DFT results

## NbAs (niobium arsenide) (space group I41md), freestanding 1.18 nm thick membrane with (001) surface orientation, made, 8-atomic-layer slab, asymmetric termination, ordered F adsorption on the Nb-terminated top side at a coverage of 8.3 × 10¹⁴ atoms/cm²
RPBE on rescaled r²SCAN geometries results
density of states at the Fermi level (per atom of the conductor): 0.525 states/(eV atom)

## threefold-coordinated Si atom bonded to two N and one O, close to the Si4O5N2/Si(001) interface, 1.9 Å into the amorphous Si4O5N2 from interface 1, total charge +1, reaction: Si-H + H on an anion → bare Si + H2
HISS results
remark: one path at one site in one model; the bonds that change differ from those named; the reactants have a lower arrangement; not checked against measurements
energy of the initial state relative to the neutral dangling bond alone, H2 in the gas and a hole at the valence edge of Si: -1.31 eV

## EI fragmentation InH(NH3) + e⁻ → [NH3]⁺ + InH + 2e⁻ (gas phase)
ωB97M-V//ωB97X-D3(BJ) results
remark: not checked against measurements
thermochemical threshold energy at 0 K: 10.48 eV

## vacuum-separated HfO2 (110) slab containing 8 cation layers and constructed from the monoclinic structure (space group P21/c), uncapped, biaxial strain: -3%
r²SCAN+rVV10 results
remark: not checked against measurements
mean bond length of O bound to 2 cations (at the surface): 1.97 Å
mean Bader charge of O bound to 2 cations (at the surface): -1.24 e
mean bond length of O bound to 3 cations (at the surface): 2.07 Å
mean Bader charge of O bound to 3 cations (at the surface): -1.29 e

## HiPr-amd adsorbed on Co/Si-terminated CoSi2(110), HiPr-amd: N,N'-diisopropylacetamidine
RPBE//rev-vdW-DF2 results
remark: the same calculation in rev-vdW-DF2 missed its lab check
adsorption energy (negative if bound): 0.37 eV
formation energy (against CH4(g), NH3(g) and H2(g)): 8.62 eV

## hydroxylated α-Al2O3(0001), with 15.3 bridging OH per nm², after replacing 10.2 OH per nm² by Br, removal of one surface atom as AlBr3(g), 1.37 nm² cell
HSE06//r²SCAN+rVV10 results
remark: not checked against measurements; a rebuilt layer, which a real surface needn't reach; an upper bound
removal energy (at the easiest site found, with any ligands taken from the surface): 0.46 eV

## InP (indium phosphide) (space group F-43m), (111) CTB, rotational twin, 3% out-of-plane tensile strain, constant-stress energetics (work against the stress included)
LDA on r²SCAN geometries results
step in an electron's potential energy across the fault (going towards the cation face): 0.005 eV

## t-phase Hf0.25Zr0.75O2 (P42/nmc) with 12.5% Gd (cation-site basis) and 3.12% compensating O vacancies (O-site basis), zero external stress, random alloy modelled by one Zr21Hf7Gd4O62 SQS
DFT-HSE06 results
remark: not checked against measurements; the tetragonal cell is distorted, and is tetragonal only on average; 4f levels left out
theoretical band gap (counting any defect levels): 5.62 eV

## adlayer of tmm on Ru(10-15), 1.35 nm² cell, tmm: trimethylenemethane
rev-vdW-DF2 results
work function (3.7 per nm²): 4.03 eV
mean Bader charge per adsorbate (3.7 per nm²): -0.50 e

## Nb4N3 (space group I4/mmm), Cu migration by the interstitial mechanism
RPBE on r²SCAN geometries results
remark: not checked against measurements; a lower path may be missing
migration barrier (within the (001) plane): 3.53 eV
upper bound on the migration barrier (in all three dimensions): 4.91 eV
solution energy at the highest saddle (against bulk Cu): 6.43 eV

## bixbyite In2O3 (space group Ia-3), N on O's site next to N on O's site, in its lowest form at each charge
DD-r²SCAN results
remark: not checked against measurements
relaxation volume (charge +1, Fermi level at the valence band top): 3.8 Å³
relaxation volume (charge +1, Fermi level at the conduction band bottom): 9.5 Å³

## gas-phase dissociation GeMeF2⁻ → GeMeF + F⁻
ωB97M-V//ωB97X-D3(BJ) results
remark: not checked against measurements
dissociation energy at 0 K: 2.98 eV

## the reaction SiHCl2* → SiHCl* + Cl* on Ni-terminated δ-Ni2Si(100) (axes b < a < c)
harmonic transition-state theory on r²SCAN+rVV10//rev-vdW-DF2 results
remark: the same calculation in rev-vdW-DF2 missed its lab check on barriers
log10 of the forward rate constant in s⁻¹ (200 °C): 10.1
log10 of the forward rate constant in s⁻¹ (300 °C): 10.5
log10 of the forward rate constant in s⁻¹ (400 °C): 10.9
log10 of the backward rate constant in s⁻¹ (300 °C, per site at unit coverages): 9.9

## antipolar Pbca polymorph of ZrO2 co-substituted with aluminum (6.25% of metal sites) and germanium (3.12% of metal sites) and compensated by oxygen vacancies (1.56% of oxygen sites), zero external stress, random alloy modelled by one Zr29Al2GeO63 SQS
HSE06 on r²SCAN+rVV10 geometries results
remark: not checked against measurements; the polar phase is strongly distorted
highest filled level relative to the polar Pca21 phase's (aligned at the anions): 0.07 eV
lowest empty level relative to the polar Pca21 phase's (aligned at the anions): 0.00 eV

## gaseous (1,5-cyclooctadiene)(ethylcyclopentadienyl)iridium (Ir(EtCp)(cod)), Ir atom (bonded to 9 C), free molecule
RPBE ΔSCF on r²SCAN+rVV10 geometries results
remark: its lab check passed, but lacked some of these elements; less sure for a transition metal in a compound
core-level Ir 4f7/2 binding-energy shift (relative to Ir bonded to 6 O in gaseous Ir(acac)3): -0.66 eV

## the gas-phase reaction W(O)HF3 → WOF2 + HF
transition-state theory on ωB97M-V//PBE0-D3(BJ) results
remark: not checked against measurements
log10 of the high-pressure rate constant in s⁻¹ (200 °C): -10.1
log10 of the high-pressure rate constant in s⁻¹ (300 °C): -5.9
log10 of the high-pressure rate constant in s⁻¹ (400 °C): -2.9